Calculations on CF adsorbed on Si(100)-(2×1), with one Cl on each dimer atom (coverage 0.85 per nm², intact) with r²SCAN+rVV10 (remark: the gap nearly closes, so it's sensitive to the cell and method; at best metastable, as a reacted form is lower in r2SCAN+rVV10) yield a deformation energy of the surface of 1.28 eV, a deformation energy of the adsorbate of 0.03 eV, an interaction energy of the deformed adsorbate and surface of -2.33 eV, a nonlocal dispersion term of the adsorption energy of -0.20 eV, a zero-point energy change on adsorption of 0.08 eV and a highest harmonic wavenumber of the adsorbate of 1144 cm-1. Calculations on HF on F/H-terminated AlN(10-10) (one F atop every surface Al, one H atop every surface N) (molecular adsorption, coverage 1.08 nm⁻²) with r²SCAN+rVV10 yield a deformation energy of the surface of 0.06 eV, a deformation energy of the adsorbate of 0.01 eV, an interaction energy of the deformed adsorbate and surface of -0.63 eV, a nonlocal dispersion term of the adsorption energy of -0.08 eV, a zero-point energy change on adsorption of 0.07 eV and a highest harmonic wavenumber of the adsorbate of 3757 cm-1. With r²SCAN+rVV10, we obtain for MeOH adsorbed on Si0.5Ge0.5(100), with OH on each dimer's Si and H on its Ge, on alternate sides of the row (molecular adsorption, coverage 0.82 nm⁻²) (remark: one random arrangement of the alloy) a deformation energy of the surface of 0.05 eV, a deformation energy of the adsorbate of 0.00 eV, an interaction energy of the deformed adsorbate and surface of -0.76 eV, a nonlocal dispersion term of the adsorption energy of -0.13 eV, a zero-point energy change on adsorption of 0.05 eV and a highest harmonic wavenumber of the adsorbate of 3612 cm-1. Calculations on PH3 on amorphous Al2O3 with 7.2 OH/nm² (molecular adsorption, coverage 0.90 nm⁻²) with r²SCAN+rVV10 (remark: one small patch, and a learned potential made the glass; the surface is metastable, as it has a lower form) yield a deformation energy of the surface of 0.19 eV, a deformation energy of the adsorbate of 0.04 eV, an interaction energy of the deformed adsorbate and surface of -0.73 eV, a nonlocal dispersion term of the adsorption energy of -0.16 eV, a zero-point energy change on adsorption of 0.07 eV and a highest harmonic wavenumber of the adsorbate of 2452 cm-1.